Simulation summary

With r2SCAN-D4//ωB97X-D3(BJ), we obtain for the gas-phase reaction of Sb(N(CH₃)₂)3 with atomic hydrogen to form Sb(CH₃NCH₂)(N(CH₃)₂)2 and H₂ a reaction enthalpy at 298 K of -70.3 kJ/mol.
With HSE06 ΔSCF on r2SCAN+rVV10 geometries, we obtain for a surface O atom (bonded to H and Si, and to Ga of the adsorbate; donating an H bond to O; 0.1 Å below the adsorbate-free surface's top heavy atom) beside intact adsorbed GaBr3 on SiO₂(101) (α-cristobalite, single SiOH: 4.9 nm⁻²) (coverage 0.61 per nm²) (remark: its lab check passed, but had no case like this) a core-level O 1s binding energy (from the vacuum level of the adsorbate-free surface, calibrated to one measured line) of 539.50 eV and a core-level O 1s binding-energy shift (relative to the substrate's own line) of 1.55 eV.
Calculations on an excess fluorine atom in a-Ru₇₀Ta₃₀ (mean over cells, without zero-point energy) with PBEsol on rescaled r2SCAN geometries (remark: not checked against measurements; an unconverged hop may be higher; for H in metallic glasses such barriers are mostly above the measured ones; a learned potential made the glass) yield an activation energy of permeation (per atom, from F2 gas) of 0.33 eV.
Calculations on a Zn atom (neighbours O at 1.86, 1.94, 2.05 and 2.12 Å; nearest metal Zn at 2.71 Å; 2.72 Å from the defect) at an O vacancy (charge +2; the missing O was bonded to 2 In, 1 Ga and 1 Zn; nearest metals In at 2.1 Å, Ga at 2.4 Å, In at 2.7 Å, Zn at 2.7 Å and In at 3.5 Å) in amorphous In-Ga-Zn oxide (In:Ga:Zn = 2:1:1) with r2SCAN ΔSCF (remark: not checked against measurements; a learned potential made the glass; without the cell's charged background, about 0.2 eV higher per unit of positive charge) yield a core-level Zn 2p binding-energy shift (relative to its element's mean in the defect-free film) of -0.13 eV.
Calculations on N on O's site with added H near the interface of amorphous HfO2 on amorphous In3GaZn2O8 (0.5 Å into the amorphous In3GaZn2O8 from interface 1) with TASK (remark: one site in one model; one charge is only metastable; the glass itself may hold the carrier; the passivant doesn't stay bonded at the defect; the same calculation in HSE06 missed its lab check) yield a transition level above valence band of amorphous In3GaZn2O8 (+1/0) of -0.54 eV.
Calculations on an N atom (bonded to 2 C, and to Cu of the surface) of intact adsorbed pyridine on Cu₂O(111) (clean surface) (coverage 0.81 per nm²) with r2SCAN ΔSCF on r2SCAN+rVV10 geometries (remark: not checked against measurements; another termination may be more stable; the surface is metastable, as it has a lower form; includes a rearrangement of the slab) yield an initial-state part of the N 1s shift (relative to N bonded to 2 C in gaseous pyridine) of 2.97 eV.
With HSE06 hybrid DFT, we obtain for a defect pair of a fluorine dopant on an oxygen site and an iron dopant on a gallium site in beta-Ga₂O₃ (charge +1, spin 5/2, on the O site with 3 Ga at a mean 1.91 Å and the Ga site with 6 O at a mean 2.00 Å, about C1 symmetry, nucleus: F with 2 Ga at 1.92 to 2.20 Å and 1 Fe at 2.19 Å, part of the defect, 2.19 Å from the atom with the most spin) (remark: in a test radical the isotropic part was over 25% off the all-electron value) a principal ¹⁹F hyperfine value (smallest in size) of 31.4 MHz, a principal ¹⁹F hyperfine value (middle in size) of 32.3 MHz, a principal ¹⁹F hyperfine value (largest in size) of 77.1 MHz and a core-polarization part of the isotropic ¹⁹F hyperfine coupling of -7.96 MHz.
Calculations on an O atom (bonded to 2 Ga and 1 Zn; to 1 Ga and 2 Zn without the defect; 2.66 Å from the defect) at an O vacancy with one H 4.3 Å away (charge -1; as H on metal; the missing O was bonded to 2 In and 2 Zn; the metals nearest to the vacant site are In at 1.7 Å, Zn at 1.9 Å, Zn at 2.0 Å, Zn at 2.6 Å and Zn at 3.3 Å) in amorphous In-Ga-Zn oxide (In:Ga:Zn = 1:1:2) with HSE06 on r2SCAN geometries (remark: such values missed their lab check; a learned potential made the glass; it may ionize in a larger cell; metals trap two of the electrons, and in HSE06 such forms are almost never as stable as charge +1; includes a lasting rearrangement of the glass; the sign means little, as η is near 1) yield a quadrupole coupling C_Q of ¹⁷O of 4.55 MHz.
With r2SCAN+rVV10, we obtain for the reaction SiHCl3(g) → SiCl3* + H* (dissociative adsorption; SiCl3 goes to the Sn atom and H to the Ge atom) at neighbouring atoms of two dimers in one row (bare Ge and bare Sn) on 2×1 reconstruction of the clean Ge(001) surface (2.56 nm² cell) (remark: this method missed its lab check on barriers) an activation barrier (from the adsorbed state) of 0.65 eV, a transition-state energy (relative to the separated reactants) of 0.24 eV, a reverse barrier of 1.34 eV and an overall barrier (largest rise from any state to a later one) of 0.65 eV.
With rev-vdW-DF2 + harmonic transition-state theory, we obtain for outward diffusion of H at the Ru(10-11) surface (1.5 H atoms/nm², from its most stable site up to 2.15 Å deep to that on the surface, no tunneling) (remark: this method missed its lab check) a log10 of the rate constant in s⁻¹ (200 °C) of 7.2, a log10 of the rate constant in s⁻¹ (300 °C) of 8.3 and a log10 of the rate constant in s⁻¹ (400 °C) of 9.0.
With HSE06//r2SCAN+rVV10, we obtain for the reaction O(surface) + 2 HBr(g) → 2 Br(surface) + H2O(g) on initially bare tetragonal SrTiO3(001), SrO-ended, after replacing 5.0 O per nm² by 2 Br each (1.21 nm² cell) (remark: not checked against measurements; a rebuilt layer, which a real surface needn't reach) a mean reaction energy (from zero up to this coverage) of -2.39 eV and a mean reaction energy (from 2.5 per nm² up to this coverage) of -1.61 eV.
Calculations on the Mn-Mn pair (Mn on Cu's site) in Cu (space group Fm-3m) (108-site supercell) with r2SCAN meta-GGA (remark: not checked against measurements; only an order of magnitude, with no vibrational entropy) yield a log10 of the equilibrium pairing constant (the pairs' concentration over the product of the lone atoms', all per host atom, in dilute solution at 100 °C) of 1.5 and a log10 of the equilibrium pairing constant (the pairs' concentration over the product of the lone atoms', all per host atom, in dilute solution at 400 °C) of 1.3.
Calculations on the gas-phase protolysis PtCl2(CO)2 + CH3C(O)OH → Pt(CH3C(O)O)Cl(CO)2 + HCl with transition-state theory with Eckart tunneling on ωB97M-V//ωB97X-D3(BJ) (remark: this method missed its lab check on rates) yield a log10 of the rate constant in cm³ molecule⁻¹ s⁻¹ (100 °C, high-pressure limit) of -19.9, a log10 of the rate constant in cm³ molecule⁻¹ s⁻¹ (200 °C, high-pressure limit) of -18.9, a log10 of the rate constant in cm³ molecule⁻¹ s⁻¹ (300 °C, high-pressure limit) of -18.3 and a log10 of the rate constant in cm³ molecule⁻¹ s⁻¹ (400 °C, high-pressure limit) of -17.8.
Calculations on the elementary step HCHO* → CH₂* + O* on CO-covered Mo(110) with 12.5 preadsorbed CO per nm² (1.12 nm² cell) with optB88-vdW//rev-vdW-DF2 (remark: not checked against measurements) yield a reaction energy (each species adsorbed separately) of -1.12 eV.
With PBEsol on r2SCAN+rVV10 geometries, we obtain for a wurtzite-phase Al₀.₆₇Sc₀.₃₃N(0001) layer between two molybdenum (110) contacts held at the same potential (8 cation planes thick, ordered alloy with zigzag chains of the rarer cation, bcc Mo strained to fit the film, single domain, with Si in place of all the outermost cations at its top interface, polarized toward the top interface) (remark: not checked against measurements) a shift of the top interface's electron barrier from the stoichiometric interface's of 0.55 eV.
Calculations on ZnSe (space group F-43m) (in shear on (111) along [11-2], other stresses relaxed) with r2SCAN meta-GGA yield a distance between the Zn-Se neighbours that the load stretches most (at 17.5% shear strain) of 2.475 Å, a distance between the Zn-Se neighbours that the load stretches most (at 21% shear strain) of 2.482 Å, a distance between the Zn-Se neighbours that the load stretches most (at 24.5% shear strain) of 2.491 Å, a distance between the Zn-Se neighbours that the load stretches most (at 28% shear strain) of 2.502 Å, a distance between the Zn-Se neighbours that the load stretches most (at 31.5% shear strain) of 2.513 Å and a distance between the Zn-Se neighbours that the load stretches most (at 35% shear strain) of 2.524 Å.
With ωB97X-D3(BJ), we obtain for TaF₅ + PH₃ → Ta(PH₂)F₄ + HF (gas-phase protonolysis) a Ta-P distance (new bond in the first product) of 2.49 Å, a Ta-P Mayer bond order (new bond in the first product) of 1.12, a Hirshfeld charge on the Ta in the first product of 0.87 e, a H-F distance (new bond in the second product) of 0.93 Å and a H-F Mayer bond order (new bond in the second product) of 0.97.
With r2SCAN molecular dynamics, we obtain for one impact of a neutral 25 eV Ar atom on reconstructed adsorbate-free β-Si₃N₄(0001) (incident along the normal, aimed at a point 0.1 Å from the highest Si atom, on a line that passes 0.10 Å from Si 0.6 Å below the top and 1.66 Å from N at the top, slab at 0 K, depths below the host's highest atom, negative above it) (remark: one trajectory, not a mean) a gain in potential energy (at 56.2 fs) of 15.43 eV, a gain in potential energy (at 75.4 fs) of 14.53 eV, a gain in potential energy (at 95 fs) of 11.79 eV, a gain in potential energy (at 114.5 fs) of 7.53 eV, a gain in potential energy (at 154.8 fs) of 8.54 eV and a gain in potential energy (at 196.5 fs) of 7.14 eV.
Calculations on an O atom (bonded to 4 In; 3.20 Å from the defect) at interstitial H (charge -1; as a hydroxyl; nearest metals In at 2.5 Å, Ga at 2.6 Å, In at 2.6 Å, In at 2.7 Å and In at 3.3 Å) in amorphous In-Ga mixed oxide with a molar In-to-Ga ratio of 2:1 with r2SCAN meta-GGA (remark: such values missed their lab check; a learned potential made the glass; metals trap two of the electrons, and in HSE06 such forms are almost never as stable as charge +1) yield a quadrupole coupling C_Q of ¹⁷O of 4.44 MHz and a field-gradient asymmetry η of 0.25.
Calculations on a defect pair of a magnesium dopant on a hafnium site and a niobium dopant on a hafnium site in m-HfO₂ (in its lowest form at each charge) with DD-r2SCAN (remark: the pair may not be bound; its two charges lie on unlike sites or axes; not checked against measurements) yield a transition level above valence band (-2/-3) of 5.45 eV, a pressure coefficient of the transition level's height above the valence band (-2/-3) of 34 meV/GPa and a pressure coefficient of the transition level's depth below the conduction band (-2/-3) of -26 meV/GPa.
Calculations on scission of Al(CH₃O)Cl* into AlCl* and CH₃O* on Al-terminated ZrAl₃ (110) in the D0₂₃ (ZrAl3-type) structure with r2SCAN+rVV10//rev-vdW-DF2 (remark: this method puts whole depositions too far uphill) yield a reaction energy (each species adsorbed separately) of 0.29 eV.
Calculations on a Ga atom (with a share of the trapped electrons; neighbours O at 1.86, 1.93 and 1.93 Å; nearest metal Ga at 2.46 Å; 1.7 Å from the defect) at an O vacancy with one H 2.1 Å away (charge -1; as H on metal; the missing O was bonded to 3 Ga; the metals nearest to the vacant site are Ga at 1.5 Å, Ga at 1.7 Å, Ga at 2.5 Å, Ga at 3.5 Å and Zn at 3.5 Å) in amorphous Ga-Zn oxide (Ga:Zn = 5:1) with r2SCAN meta-GGA (remark: not checked against measurements; a learned potential made the glass; metals trap two of the electrons; without the cell's charged background, about 0.2 eV higher per unit of positive charge; with the core hole its sign may differ) yield an initial-state Ga 1s binding-energy shift (relative to its element's mean in the defect-free film) of -0.25 eV and an initial-state Ga 1s binding-energy shift (relative to the same atom without the defect) of -0.43 eV.
With rev-vdW-DF2//r2SCAN+rVV10, we obtain for the reaction O(g) → O(surface) on Cl-capped Ge(111) (Cl:Ge = 1:1 in the top layer) carrying 14.4 adsorbed O per nm² (1.25 nm² cell) (remark: r2SCAN+rVV10 missed its lab check on metals; a rebuilt layer, which a real surface needn't reach) a mean reaction energy (from zero up to this coverage) of -5.36 eV.
With r2SCAN+rVV10//rev-vdW-DF2, we obtain for the bond scission of adsorbed CCHCHCHCO that gives CCHCHCHC* and O* on iridium (100) (remark: the same calculation in rev-vdW-DF2 missed its lab check) an activation barrier from the adsorbed reactant of 0.67 eV.
Calculations on an In atom (bonded to 6 O; 3.81 Å from the defect) at interstitial H (charge -1; as H on metal; nearest metals Zn at 1.8 Å, In at 1.9 Å, In at 2.9 Å, In at 3.3 Å and In at 3.4 Å) in amorphous mixed oxide of indium, gallium and zinc in the atomic proportions 10:1:1 with HSE06 on r2SCAN geometries (remark: such values missed their lab check, which had only other elements; a learned potential made the glass; the structure isn't a minimum in HSE06; usually not the lowest form at this charge) yield a quadrupole coupling C_Q of ¹¹⁵In of 241 MHz.
With rev-vdW-DF2//r2SCAN+rVV10, we obtain for BCl3 adsorbed on bare diamond(100), with symmetric dimers (2×1) (coverage 0.99 per nm², intact) (remark: the same calculation in r2SCAN+rVV10 missed its lab check; at best metastable, as a reacted form is lower in r2SCAN+rVV10) an adsorption energy (negative if bound) of -0.37 eV.
With harmonic transition-state theory on r2SCAN+rVV10//rev-vdW-DF2, we obtain for Ti(CH₃)Cl₃* + SiI₃* → Ti(CH₃)Cl₂* + SiClI₃* on Si-terminated C49-phase TiSi₂(021), indexed in the a < c < b setting (remark: the same calculation in rev-vdW-DF2 missed its lab check on barriers; the surface itself rearranges; DFT didn't follow the whole path) a log10 of the backward rate constant in s⁻¹ (300 °C, per site at unit coverages) of 10.1.
With r2SCAN meta-GGA, we obtain for GaAs (F-43m) with Pb on 6.25% of the Ga sites (1.4×10²¹ cm⁻³) (periodic array of neutral dopants, at the undoped r2SCAN lattice, no spin-orbit coupling) (remark: not checked against measurements; its carriers are neither clearly free nor bound) an energy of the conduction valley at L relative to the band edge (undoped host) of 0.411 eV.
With HSE06 hybrid DFT, we obtain for Ga on Zr's site next to N on O's site in monoclinic ZrO2 (space group P21/c) (charge -1, spin 1/2, on the O site with 3 Zr at a mean 2.09 Å, about C1 symmetry, nucleus: Ga with 5 O at 1.93 to 2.16 Å and 1 N at 1.98 Å, part of the defect, 1.98 Å from the atom with the most spin) (remark: this charge is never the stable one; the isotropic part lacks core polarization) an isotropic ⁶⁹Ga hyperfine coupling a of -153 MHz and an axial ⁶⁹Ga hyperfine coupling b (A∥ = a + 2b) of 1.88 MHz.
With harmonic transition-state theory on r2SCAN+rVV10//rev-vdW-DF2, we obtain for the surface step Si₂H₆* → SiH₃SiH₂* + H* on the Ni termination of δ-Ni₂Si(100) (cell axes b < a < c) covered beforehand with 5.7 CO per nm² (1.05 nm² cell) (remark: the same calculation in rev-vdW-DF2 missed its lab check on clean surfaces' barriers) a log10 of the reaction probability per collision from the gas (300 °C, if the layer doesn't block it) of 0.0.
Calculations on a defect pair of a magnesium dopant on a boron site and a vacancy on the nitrogen sublattice in h-BN (at the measured lattice, charge -1, spin 1/2, about Cs symmetry, nucleus: Mg with 3 N at 1.91 to 2.34 Å, part of the defect, 2.36 Å from the atom with the most spin) with r2SCAN on HSE06 geometries yield a quadrupole coupling eQVzz/h of ²⁵Mg of 18.0 MHz and a net spin on the atom (in its Voronoi cell) of 0.083 electrons.
Calculations on AlN (space group F-43m, cubic) (in shear on (111) along [11-2], other stresses relaxed) with r2SCAN meta-GGA yield a stiffness of the softest long-wavelength acoustic wave (at 31.5% shear strain) of 15.5 GPa.